First-principles data

InGa3Te2S2 (space group Pm, monoclinic)
functional: HSE06+D3(BJ)
remark: doubtful: it includes the strain energy of another functional's geometry
excess enthalpy over a mechanical mixture of R3m Ga2TeS and R3m In2TeS: 41.37 meV atom⁻¹